1. orthorhombic InLaO3 [Pnma, orthorhombic]: r2SCAN+rVV10 ρ_calc 7.54 g/cm³, decomposition energy (negative if stable) 91 meV per atom, crystal binding energy relative to isolated atoms 5.86 eV/atom